Computed values

PbS [P63/mmc] was studied in r2SCAN+rVV10, where its net magnetic moment μ equals 0.00 μB/atom.
demicheleite-(Cl) (BiClS) was studied in vdW-DF3-opt2, where its density ρ equals 6.00 g/cm3 and its decomposition energy ΔE_d (compound minus competing phases) equals -35 meV atom⁻¹. As measured, it has a density of 6.04 g/cm³ (298 K, X-ray).
CaPdTe [No. 186] was studied in PBE, where its density ρ equals 6.22 g/cm3, its atomization energy per atom equals 3.76 eV per atom and its density of states at the Fermi energy equals 0.01 per eV per atom.
BBe3Co4 [No. 229] was studied in PBE, where its cell volume per atom equals 8.3 Å³/atom.